Calculated properties

| compound | space group | system | functional | remark | effective mass of electrons [m_e] |
|---|---|---|---|---|---|
| CsOsF₆ | R3̄m, rhombohedral | -0.5% [11̄00] uniaxial strain | AM05 | doubtful | 5.36 |
| LuInCl₆ | C2/m, monoclinic | - | r²SCAN+D3(BJ) | - | 0.95 |
| NaAg₂AlBr₆ | Fm3̄m, cubic | - | r2SCAN meta-GGA | - | 0.33 |
| C₄H₁₂Cl₂PtS₂ | P2₁/c, monoclinic | at a pressure of 0.5 GPa | r²SCAN+D3(BJ) | - | 1.33 |
| C₃H₂₀N₄O₁₀ | Fmm2, orthorhombic | at a pressure of 1 GPa | HSE06+D3(BJ) | - | 0.64 |
| HgTlN₃O₆ | R3, rhombohedral | - | vdW-DF-cx | - | 0.50 |
| Sn₃Si₂GeN₈ | Cm, monoclinic | at a pressure of 10 GPa | SCAN+rVV10 | - | 0.31 |
| Cs2AuH5 | I4mm | -3% biaxial strain in the (001) plane, other dimensions held | HSE03 | - | 0.70 |